{"formula": "Cu5 O10 V2", "sg": "P-1", "xc": "r²SCAN+U", "bulk modulus [GPa]": 84}
{"formula": "Fe7 Ni1", "sg": "Im-3m", "xc": "r2SCAN meta-GGA", "bulk modulus [GPa]": 192}
{"formula": "Hf6O2N", "sg": "P-31m", "xc": "r2SCAN meta-GGA", "bulk modulus [GPa]": 188}
{"formula": "Be1 N4 Si2 Zn1", "sg": "Pc", "xc": "r2SCAN meta-GGA", "bulk modulus [GPa]": 221}
{"formula": "TlSn2Se3", "sg": "P-3m1", "xc": "r²SCAN+rVV10", "bulk modulus [GPa]": 48}
{"formula": "Cd2 S3 Zn1", "sg": "Cmc21", "xc": "r2SCAN meta-GGA", "bulk modulus [GPa]": 66}
{"formula": "CuRuO4", "sg": "Cmmm", "xc": "r2SCAN meta-GGA", "bulk modulus [GPa]": 205}
{"formula": "post-perovskite NaIrO3", "xc": "r2SCAN meta-GGA", "bulk modulus [GPa]": 112}